DFT-r2SCAN predicts that the Mössbauer signal from 121Sb nuclei in RbSbBrF$_3$ (space group P$\bar{1}$) has a Sb IS vs. InSb of -5.79 mm/s, a Sb Mössbauer quadrupole coupling constant e²qQ of 13.51 mm/s, a Sb-site V$_{zz}$ of -30.8 ×10²¹ V/m² and an antimony electric field gradient (EFG) asymmetry parameter of 0.26.
DFT-r2SCAN predicts that the Mössbauer signal from 121Sb nuclei in PtSbP (space group P2$_1$/c) has a Sb IS vs. InSb of 0.01 mm/s, a Sb Mössbauer quadrupole coupling constant e²qQ of -4.65 mm/s, a Sb-site V$_{zz}$ of 10.6 ×10²¹ V/m² and an antimony electric field gradient (EFG) asymmetry parameter of 0.86.
DFT-r2SCAN gives the Mössbauer signal from 121Sb nuclei in PbBiSbO$_6$ (space group P$\bar{3}$1c) a Sb IS vs. InSb of 7.68 mm/s, a Sb Mössbauer quadrupole coupling constant e²qQ of -1.64 mm/s, a Sb-site V$_{zz}$ of 3.74 ×10²¹ V/m² and an antimony electric field gradient (EFG) asymmetry parameter of 0.00.
r2SCAN+rVV10 gives the 121Sb Mössbauer spectrum of Pd4InSb12 (space group Im-3) a Sb IS vs. InSb of -1.90 mm/s, a Sb Mössbauer quadrupole coupling constant e²qQ of 3.35 mm/s, a Sb-site V$_{zz}$ of -7.63 ×10²¹ V/m² and an antimony electric field gradient (EFG) asymmetry parameter of 0.79.
DFT-r2SCAN predicts that the Mössbauer signal from 121Sb nuclei in Hf$_3$Ni$_4$Bi$_2$Sb$_2$ (space group I$\bar{4}$2m) has a Sb IS vs. InSb of 2.44 mm/s, a Sb Mössbauer quadrupole coupling constant e²qQ of 2.94 mm/s, a Sb-site V$_{zz}$ of -6.71 ×10²¹ V/m² and an antimony electric field gradient (EFG) asymmetry parameter of 0.32.
DFT-r2SCAN predicts that the Mössbauer signal from 121Sb nuclei in La$_3$Cu$_3$Sb$_4$ (space group I$\bar{4}$3d) has a Sb IS vs. InSb of 0.96 mm/s, a Sb Mössbauer quadrupole coupling constant e²qQ of 8.27 mm/s, a Sb-site V$_{zz}$ of -18.9 ×10²¹ V/m² and an antimony electric field gradient (EFG) asymmetry parameter of 0.00.